Simulation summary

At the ωB97M-V/SMD//B3LYP-D4 with no outer waters level, [CrCl(OH)2(H2O)3](aq) (octahedral structure, 2S + 1 = 4) shows a Wiberg index for the chromium–chlorine bond of 0.42, a smallest Cr–O(hydroxide) Wiberg bond index (WBI) of 0.59, a largest Cr–O(hydroxo) Wiberg bond index of 0.62, a Cr–Ow Wiberg bond index (min) of 0.23 and a maximum Cr–OH₂ Wiberg bond index of 0.29.